Formula & Space group & Theory & Result \\
\hline
Co5B2P & I4/mcm & DFT-r2SCAN & minimum Drude plasma frequency over polarization directions 2.89 eV; lowest plasmon energy 23.13 eV; plasmonic quality factor −ε_1/ε_2 at 633 nm 0.03 \\
Ru5GaAl4 & P4/mmm & DFT-r2SCAN & minimum Drude plasma frequency over polarization directions 7.07 eV; lowest plasmon energy 2.14 eV; width of the transparent window on the high-energy side of the plasmon 0.00 eV \\
Ir5Mg2GeB2 & P4/mbm & DFT-r2SCAN & minimum Drude plasma frequency over polarization directions 3.20 eV; lowest plasmon energy 21.81 eV; hyperbolic spectral bandwidth Δ(ħω) 0.00 eV \\
Ir6ZrSi4 & P-6m2 & DFT-r2SCAN & minimum Drude plasma frequency over polarization directions 2.34 eV; lowest plasmon energy 22.76 eV; hyperbolic spectral bandwidth Δ(ħω) 0.00 eV \\